[r2SCAN+U] Ga₂CoF₉ [C2/m]: cobalt 3d occupation number per atom = 6.6, normalized first moment of the occupied Co 3d projected density of states about the VBM = -4.45 eV, gallium 4s occupation number per atom = 0.4, normalized first moment of the occupied Ga 4s projected density of states about the VBM = -6.14 eV, gallium 4p occupation number per atom = 0.5, normalized first moment of the occupied Ga 4p projected density of states about the VBM = -3.61 eV
[r²SCAN] AgGaP2O7 [P21/c]: phosphorus 3p occupation number per atom = 1.1, normalized first moment of the occupied P 3p projected density of states about the VBM = -5.99 eV, oxygen 2p occupation number per atom = 5.0, normalized first moment of the occupied O 2p projected density of states about the VBM = -3.57 eV
[r²SCAN] TiPd12Cu3 [P4/mmm]: titanium 3d occupation number per atom = 2.6, mean energy of the filled titanium 3d states measured from the Fermi level = -2.65 eV, palladium 4d occupation number per atom = 9.3, mean energy of the filled palladium 4d states measured from the Fermi level = -2.77 eV, copper 3d occupation number per atom = 9.8, mean energy of the filled copper 3d states measured from the Fermi level = -2.05 eV
[r²SCAN] PdRh₉Mo₂ [P4/mmm]: molybdenum 4d occupation number per atom = 5.0, mean energy of the filled molybdenum 4d states measured from the Fermi level = -3.40 eV, rhodium 4d occupation number per atom = 8.1, mean energy of the filled rhodium 4d states measured from the Fermi level = -3.10 eV, palladium 4d occupation number per atom = 9.2, mean energy of the filled palladium 4d states measured from the Fermi level = -3.07 eV
[r2SCAN+rVV10] AuRb₆I₅ [C2/m]: rubidium 4p occupation number per atom = 6.0, normalized first moment of the occupied Rb 4p projected density of states about the VBM = -9.68 eV, gold 5d occupation number per atom = 10, normalized first moment of the occupied Au 5d projected density of states about the VBM = -0.83 eV, iodine 5p occupation number per atom = 5.7, normalized first moment of the occupied I 5p projected density of states about the VBM = -0.77 eV
[r2SCAN+U] Fe₃NbP₆O₂₄ [R3]: oxygen 2p occupation number per atom = 5.0, mean energy of the filled oxygen 2p states measured from the Fermi level = -2.90 eV
[r2SCAN+rVV10] cesium tetrachloroaurate [C2/c]: cesium 5p occupation number per atom = 6.0, normalized first moment of the occupied Cs 5p projected density of states about the VBM = -5.95 eV, gold 5d occupation number per atom = 9.0, normalized first moment of the occupied Au 5d projected density of states about the VBM = -3.54 eV, chlorine 3p occupation number per atom = 5.4, normalized first moment of the occupied Cl 3p projected density of states about the VBM = -1.52 eV
[r2SCAN+rVV10] C₁₅H₁₃Cl₄N₃Zn [Imm2]: carbon 2p occupation number per atom = 2.7, normalized first moment of the occupied C 2p projected density of states about the VBM = -5.08 eV, chlorine 3p occupation number per atom = 5.7, normalized first moment of the occupied Cl 3p projected density of states about the VBM = -1.11 eV
[r²SCAN] Ga₃MgBa₂ [Cm]: barium 5p occupation number per atom = 5.9, mean energy of the filled barium 5p states measured from the Fermi level = -13.78 eV, gallium 4s occupation number per atom = 1.4, mean energy of the filled gallium 4s states measured from the Fermi level = -5.78 eV, gallium 4p occupation number per atom = 2.8, mean energy of the filled gallium 4p states measured from the Fermi level = -1.73 eV
[r²SCAN] CdAl2TeO6 [C2/c]: cadmium 4d occupation number per atom = 9.9, normalized first moment of the occupied Cd 4d projected density of states about the VBM = -6.77 eV, aluminum 3p occupation number per atom = 0.7, normalized first moment of the occupied Al 3p projected density of states about the VBM = -3.56 eV, tellurium 5s occupation number per atom = 1.5, normalized first moment of the occupied Te 5s projected density of states about the VBM = -8.32 eV
[r²SCAN] Y₅Ge₂O₁₂ [C2/m]: oxygen 2p occupation number per atom = 4.9, mean energy of the filled oxygen 2p states measured from the Fermi level = -1.75 eV
[r²SCAN] MgCu2Au2 [C2/m]: copper 3d occupation number per atom = 9.8, mean energy of the filled copper 3d states measured from the Fermi level = -2.68 eV, gold 5d occupation number per atom = 9.8, mean energy of the filled gold 5d states measured from the Fermi level = -5.06 eV
[r2SCAN+rVV10] AuK₃Rb₂P₂ [P6₃/mmc]: rubidium 4p occupation number per atom = 6.0, normalized first moment of the occupied Rb 4p projected density of states about the VBM = -12.43 eV, potassium 3p occupation number per atom = 6.0, normalized first moment of the occupied K 3p projected density of states about the VBM = -15.15 eV, gold 5d occupation number per atom = 9.7, normalized first moment of the occupied Au 5d projected density of states about the VBM = -4.18 eV
[r²SCAN] ZnNbF6 [P-1]: zinc 3d occupation number per atom = 9.9, normalized first moment of the occupied Zn 3d projected density of states about the VBM = -6.78 eV, niobium 4d occupation number per atom = 2.5, normalized first moment of the occupied Nb 4d projected density of states about the VBM = -5.65 eV, fluorine 2p occupation number per atom = 5.6, normalized first moment of the occupied F 2p projected density of states about the VBM = -6.78 eV
[r²SCAN] Ga₂InCa₈ [Immm]: indium 5s occupation number per atom = 1.6, mean energy of the filled indium 5s states measured from the Fermi level = -5.26 eV, indium 5p occupation number per atom = 4.0, mean energy of the filled indium 5p states measured from the Fermi level = -1.22 eV, gallium 4s occupation number per atom = 1.6, mean energy of the filled gallium 4s states measured from the Fermi level = -5.81 eV
[r2SCAN+U] MgCoO(PO4) [P-1]: cobalt 3d occupation number per atom = 6.8, normalized first moment of the occupied Co 3d projected density of states about the VBM = -4.75 eV, phosphorus 3p occupation number per atom = 1.0, normalized first moment of the occupied P 3p projected density of states about the VBM = -5.77 eV, oxygen 2p occupation number per atom = 5.1, normalized first moment of the occupied O 2p projected density of states about the VBM = -3.43 eV
[r2SCAN+U] PuBa₂TlF₈ [I-4m2]: plutonium 6d occupation number per atom = 0.9, normalized first moment of the occupied Pu 6d projected density of states about the VBM = -5.63 eV, plutonium 5f occupation number per atom = 5.2, normalized first moment of the occupied Pu 5f projected density of states about the VBM = -0.52 eV, fluorine 2p occupation number per atom = 5.6, normalized first moment of the occupied F 2p projected density of states about the VBM = -4.89 eV
[r²SCAN] SnInPd₄ [C2/m]: tin 5s occupation number per atom = 1.3, mean energy of the filled tin 5s states measured from the Fermi level = -8.36 eV, tin 5p occupation number per atom = 2.6, mean energy of the filled tin 5p states measured from the Fermi level = -3.99 eV
[r²SCAN] Ga₄Pd₃NiCa₂ [P-4m2]: nickel 3d occupation number per atom = 8.9, mean energy of the filled nickel 3d states measured from the Fermi level = -1.79 eV, palladium 4d occupation number per atom = 9.3, mean energy of the filled palladium 4d states measured from the Fermi level = -3.64 eV, gallium 4s occupation number per atom = 1.3, mean energy of the filled gallium 4s states measured from the Fermi level = -6.58 eV
[r2SCAN+U] PuRb₂O₄ [I4/mmm]: oxygen 2p occupation number per atom = 4.7, normalized first moment of the occupied O 2p projected density of states about the VBM = -2.56 eV
[r²SCAN] In₂IrBa₆ [P2₁/c]: barium 5p occupation number per atom = 6.0, mean energy of the filled barium 5p states measured from the Fermi level = -14.20 eV, iridium 5d occupation number per atom = 8.9, mean energy of the filled iridium 5d states measured from the Fermi level = -2.07 eV, indium 5s occupation number per atom = 1.7, mean energy of the filled indium 5s states measured from the Fermi level = -4.87 eV
[r²SCAN] TbCoGe [Pnma]: terbium 5d occupation number per atom = 2.3, mean energy of the filled terbium 5d states measured from the Fermi level = -2.41 eV, cobalt 3d occupation number per atom = 7.8, mean energy of the filled cobalt 3d states measured from the Fermi level = -1.93 eV, germanium 4s occupation number per atom = 1.4, mean energy of the filled germanium 4s states measured from the Fermi level = -8.98 eV
[r²SCAN] AlSrSi [P6₃/mmc]: aluminum 3p occupation number per atom = 2.5, mean energy of the filled aluminum 3p states measured from the Fermi level = -3.18 eV, silicon 3p occupation number per atom = 3.5, mean energy of the filled silicon 3p states measured from the Fermi level = -2.97 eV
[r²SCAN] CdHgNaF₆ [Pc]: mercury 5d occupation number per atom = 9.5, normalized first moment of the occupied Hg 5d projected density of states about the VBM = -4.68 eV, cadmium 4d occupation number per atom = 9.9, normalized first moment of the occupied Cd 4d projected density of states about the VBM = -4.82 eV, fluorine 2p occupation number per atom = 5.7, normalized first moment of the occupied F 2p projected density of states about the VBM = -1.91 eV